DFT results

gallium(III) nitride, substitutional P impurity at the N site adjacent to a substitutional F impurity at the N site (P_N–F_N), charge +2, Cs symmetry, local vibrational mode: the 2nd highest of 4, in a phonon gap / DFT-r2SCAN (remark: its lab check passed, but had no case like this; less sure, as it changed much in a smaller cell) / isotope shift of the harmonic wavenumber (¹⁵N in place of ¹⁴N at a nearby N): -6.0 cm-1
4H-SiC (P63mc), O on C's site next to interstitial F, 4H polytype, charge 0, Cs symmetry, local vibrational mode: the only one, an asymmetric Si-O-Si stretch / DFT-r2SCAN (remark: may depend on the cell's size and k-points) / isotope shift of the harmonic wavenumber (¹⁸O in place of ¹⁶O at the defect's O): -43.4 cm-1